Simulation summary

HISS+SOC gives Mg3MoAs4 in Pmn21 a calculated band gap of 1.17 eV.
rev-vdW-DF2 predicts that NiCu3Al2 in P-3m1 has a calculated band gap of 0.00 eV.
r2SCAN+SOC gives ScCdGaAl in Pmmm a calculated band gap of 0.00 eV.
HSEsol gives Fr2KBr3 in P-3m1 a calculated band gap of 4.90 eV.
HSE06 hybrid DFT predicts that Mo2VRh in P4/mmm has a calculated band gap of 0.00 eV.
HSE06+D3 predicts that LiO2Cl in Cmcm (at 1 GPa) has a calculated band gap of 4.63 eV.
TASK predicts that BaCdPH in P63mc has a calculated band gap of 2.05 eV.
SOGGA11 gives SiSn in P-6m2 (+1.6% biaxial strain in the (0001) plane, other dimensions held) a calculated band gap of 0.00 eV.
TASK gives CdZnTe2 in R3m a calculated band gap of 1.98 eV.
DD-r2SCANH gives Zn2CdSe3 in Cmc21 a calculated band gap of 2.52 eV.
HISS predicts that BaSiF6 in Fm-3m (+1.5% biaxial strain in the (001) plane) has a calculated band gap of 9.99 eV.
GW (G₀W₀@r2SCAN) gives tetragonal SrZrO3 in I4/mcm a calculated band gap of 5.49 eV.
HSE06 hybrid DFT gives Ba2SrCd2 in P-3m1 a calculated band gap of 0.00 eV.
HISS predicts that LaMnRuP2 in I-4m2 has a calculated band gap of 0.00 eV.
HISS predicts that MgGa2SiN4 in Pmm2 (on the lattice of MgGa2GeN4) has a calculated band gap of 3.62 eV.
DSH predicts that Rb3GaH6 in Fm-3m has a calculated band gap of 4.13 eV.
HSE06 hybrid DFT gives Rb2Li2TeSe in Imma (+2% uniaxial strain along [001], other dimensions held) a calculated band gap of 2.96 eV.
HSE06 hybrid DFT gives TaPt5 in C2/m (-1.5% biaxial strain in the (001) plane) a calculated band gap of 0.00 eV.
HSE06 hybrid DFT gives BaSr5S2Se4 in C2/m a calculated band gap of 3.07 eV.
As measured, MgSe (zinc blende, F-43m) has a band gap of 4.05 eV (300 K). PBE0 predicts that B1 magnesium selenide has a calculated band gap of 3.36 eV.
DD-r2SCANH gives ZnCd5Se6 in P31m a calculated band gap of 2.06 eV.
BEEF-vdW predicts that V2MoSi in P42/mmc has a calculated band gap of 0.00 eV.
HSE06+D3(BJ) gives CdI2-type silicon disulfide in P-3m1 a calculated band gap of 2.24 eV.
HISS gives titanium monofluoride in R-3m (at 1.5 GPa) a calculated band gap of 0.00 eV.